Computed values

DFT-PBEsol run on AuCs (Pm-3m, No. 221), at 2 GPa finished: birefringence (n_e − n_o) = 0.000